[transition-state theory on HSE06-D3(BJ)//r²SCAN+rVV10] amorphous SiO2 with 4.1 OH per nm², reaction O-[C3H9Si]* + Cu(dmap)2 → O-Cu(dmap)* + [C3H9Si]dmap (Cu(dmap)2 = bis(1-dimethylamino-2-propoxo)copper) at a full inhibitor layer of (dimethylamino)trimethylsilane (bound by SiMe3(NMe2) + H* → SiC3H9* + C2H7N; 2.8 per nm²), less one molecule per cell,, 1.45 nm² cell, gas at 10 Pa (remark: not checked against measurements; an unconfirmed saddle; one patch of a glass that a learned potential made; the slab has a lower form; with estimated vibrations): lg(k/s⁻¹) for the reaction starting from the adsorbed state, 250 °C = -9.4
[transition-state theory on rev-vdW-DF2//r²SCAN+rVV10] clean Ru(0001), reaction [C6H6N]* + Hf(MeCp)2Me2 → Me* + [C6H6N]Hf(MeCp)2Me* (Hf(MeCp)2Me2 = dimethylbis(methylcyclopentadienyl)hafnium) at a full inhibitor layer of aniline (bound by aniline → C6H6N* + ½ H2; 1.9 per nm²), less one molecule per cell,, supercell area 1.57 nm², p_gas = 10 Pa (remark: not checked against measurements; from a constrained structure, not a true saddle; the true top may be higher; with estimated vibrations): lg(k/s⁻¹) for the reaction starting from the adsorbed state, 250 °C = 4.7
[transition-state theory on rev-vdW-DF2//r²SCAN+rVV10] clean W(110), reaction HfI4 → HfI4* (between the inhibitors) at a full inhibitor layer of bis(dimethylamino)dimethylsilane (bound by SiMe2(NMe2)2 → SiC4H12N* + C2H6N*; 1.3 per nm²), supercell area 1.48 nm², p_gas = 10 Pa (remark: not checked against measurements; from a constrained structure, not a true saddle; the inhibitors move aside, over an unknown barrier; the top may be a constrained point on the way into the layer; with estimated vibrations): lg(k/s⁻¹) for the reaction starting from the adsorbed state, 250 °C = 0.4
[transition-state theory on optB88-vdW//r²SCAN+rVV10] clean Cu(111), reaction Hf(OiPr)4 → C12H27HfO4* + H* (by C-H scission; Hf(OiPr)4 = tetraisopropoxohafnium) at a full inhibitor layer of butanethiol (bound by BuSH → C4H9S* + ½ H2; 6.1 per nm²), less one molecule per cell,, supercell area 1.48 nm², p_gas = 10 Pa (remark: not checked against measurements; an unconfirmed saddle; with estimated vibrations): lg(k/s⁻¹) for the reaction starting from the adsorbed state, 250 °C = -3.3, log10 of the reaction probability at 250 °C = -12.1
[transition-state theory on optB88-vdW//r²SCAN+rVV10] amorphous MoO3 with 4.1 OH/nm² (model of the native oxide on Mo), reaction O-[C4H12NSi]* + Ru(EtCp)2 → O-Ru(EtCp)* + [C4H12NSi]EtCp (Ru(EtCp)2 = bis(ethylcyclopentadienyl)ruthenium) at a full inhibitor layer of bis(dimethylamino)dimethylsilane (bound by SiMe2(NMe2)2 + H* → SiC4H12N* + C2H7N; 2.0 per nm²), supercell area 1.46 nm², p_gas = 10 Pa (remark: not checked against measurements; a structure isn't fully relaxed; from a constrained structure, not a true saddle; one patch of a glass that a learned potential made; with estimated vibrations): lg(k/s⁻¹) for the reaction starting from the adsorbed state, 250 °C = -14.4
[transition-state theory on rev-vdW-DF2//r²SCAN+rVV10] clean Mo(110), reaction MoCl5 → MoCl4* + Cl* at a full inhibitor layer of pinacolborane (bound by HBpin → BC6H12O2* + ½ H2; 2.6 per nm²), supercell area 1.54 nm², p_gas = 10 Pa (remark: not checked against measurements; each molecule is taken to wait as the bound ion; from a constrained structure, not a true saddle; the adsorbed precursor is ionized, so this holds only at about one per cell; the top may be a constrained point on the way into the layer; with estimated vibrations): lg(k/s⁻¹) for the reaction starting from the adsorbed state, 400 °C = -1.4
[transition-state theory on rev-vdW-DF2//r²SCAN+rVV10] amorphous HfO2 with 6.7 OH per nm², reaction O-H* + HfCl4 → O-HfCl3* + HCl at a full inhibitor layer of CF3C2H4SH (bound by CF3C2H4SH + OH* → C3H4SF3* + H2O; 3.3 per nm²), 1.19 nm² cell, gas at 10 Pa (remark: not checked against measurements; an unconfirmed saddle; one patch of a glass that a learned potential made; with estimated vibrations): lg(k/s⁻¹) for the reaction starting from the adsorbed state, 250 °C = 7.6, log10 of the reverse rate constant in s⁻¹ at 250 °C = 10.7, log10 of the reaction probability at 250 °C = -1.4
[transition-state theory on optB88-vdW//r²SCAN+rVV10] a-Si3N4 with 4.3 NH2/nm² and 4.3 NH/nm², reaction [C9H21NO3Si]H* + HfCl4 → [C9H21NO3Si]HfCl3* + HCl at a full inhibitor layer of (3-aminopropyl)triethoxysilane (bound by APTES → SiC9H22NO3* + H*; 1.7 per nm²), supercell area 1.16 nm², p_gas = 10 Pa (remark: not checked against measurements; from a constrained structure, not a true saddle; its edge-sharing tetrahedra may be unusually reactive; one patch of a glass that a learned potential made; the products lie above the transition state; the reference layer relaxed to a lower form; the slab has a lower form; with estimated vibrations): lg(k/s⁻¹) for the reaction starting from the adsorbed state, 250 °C = -2.2
[transition-state theory on ωB97M-V//r²SCAN+rVV10] Si(100)-(2×1):H with one H per dimer atom, reaction Mo(NtBu)2(NMe2)2 → MoC12H30N4(H)* (in which the surface's Si-H bond parts, with what it took from the surface in brackets; Mo(NtBu)2(NMe2)2 = bis(tert-butylimido)bis(dimethylamido)molybdenum), supercell area 2.36 nm², p_gas = 10 Pa (remark: r2SCAN+rVV10 missed its lab check on sticking probabilities; from a constrained structure, not a true saddle; with estimated vibrations): lg(k/s⁻¹) for the reaction starting from the adsorbed state, 250 °C = 9.2
[transition-state theory on rev-vdW-DF2//r²SCAN+rVV10] clean TiN(100), reaction [C5H7O2]* + WF6 → F* + [C5H7O2]WF5* at a full inhibitor layer of acetylacetone (enol) (bound by Hacac → C5H7O2* + ½ H2; 3.4 per nm²), less one molecule per cell,, supercell area 1.78 nm², p_gas = 10 Pa (remark: not checked against measurements; from a constrained structure, not a true saddle; its electronic state is in doubt; the adsorbed precursor is ionized, so this holds only at about one per cell; with estimated vibrations): lg(k/s⁻¹) for the reaction starting from the adsorbed state, 400 °C = 4.3
[transition-state theory on optB88-vdW//r²SCAN+rVV10] amorphous Al2O3 with 7.2 OH per nm², reaction O-H* + MoCl5 → O-MoCl4* + HCl at a full inhibitor layer of phenylphosphonic acid (bound by PhPO3H2 + OH* → PC6H6O3* + H2O; 3.6 per nm²), 1.11 nm² cell, gas at 10 Pa (remark: not checked against measurements; a higher saddle may lie on the way; one patch of a glass that a learned potential made; the slab has a lower form; with estimated vibrations): lg(k/s⁻¹) for the reaction starting from the adsorbed state, 400 °C = -17.4
[transition-state theory on ωB97M-V//r²SCAN+rVV10] Si0.5Ge0.5(100)-(2×1):H (1 H per dimer atom), reaction Si-H* + HfCp(NMe2)3 → Si-Hf(C5H5)(NMe2)2* + HNMe2 (HfCp(NMe2)3 = (cyclopentadienyl)tris(dimethylamido)hafnium), supercell area 1.22 nm², p_gas = 10 Pa (remark: r2SCAN+rVV10 missed its lab check on sticking probabilities; one random arrangement of the alloy; with estimated vibrations): lg(k/s⁻¹) for the reaction starting from the adsorbed state, 250 °C = 5.1
[transition-state theory on rev-vdW-DF2//r²SCAN+rVV10] w-CoO(0001) with a bridging OH density of 5.7 × 10¹⁴ cm⁻² (Co native oxide model), reaction Ru(tmm)(CO)3 → Ru(tmm)(CO)2* + CO (Ru(tmm)(CO)3 = tricarbonyl(trimethylenemethane)ruthenium) at a full inhibitor layer of butylphosphonic acid (bound by BuPO3H2 → PC4H10O3* + H*; 2.8 per nm²), supercell area 1.40 nm², p_gas = 10 Pa (remark: not checked against measurements; this method nearly closes the oxide's gap; with estimated vibrations): lg(k/s⁻¹) for the reaction starting from the adsorbed state, 250 °C = -9.3
[transition-state theory on optB88-vdW//r²SCAN+rVV10] hydroxylated (0001) face of hexagonal wurtzite ZnO with OH in bridging positions at 5.6 groups per nm², reaction HfCl4 → HfCl3* + Cl* at a full inhibitor layer of butanethiol (bound by BuSH + OH* → C4H9S* + H2O; 5.5 per nm²), supercell area 1.44 nm², p_gas = 10 Pa (remark: not checked against measurements; a higher saddle may lie on the way; an unconfirmed saddle; other bonds change too; the polar slab has an unscreened field; with estimated vibrations): lg(k/s⁻¹) for the reaction starting from the adsorbed state, 250 °C = -13.1